{"formula": "InGaZnO₄ with an amorphous structure", "case": "Zn atom (neighbours O at 1.94, 1.97 and 2.06 Å; nearest metal Zn at 3.19 Å; 1.72 Å from the defect) at an O vacancy (charge +2; the missing O was bonded to 3 In and 1 Zn; nearest metals Zn at 1.7 Å, In at 2.2 Å, In at 2.3 Å, Ga at 3.1 Å and Ga at 3.3 Å)", "xc": "HSE06 on r²SCAN geometries", "remark": "such values missed their lab check; a learned potential made the glass; includes a lasting rearrangement of the glass", "nuclear quadrupole coupling constant C_Q of ⁶⁷Zn [MHz]": 40.4, "asymmetry parameter η of the electric field gradient tensor": 0.62}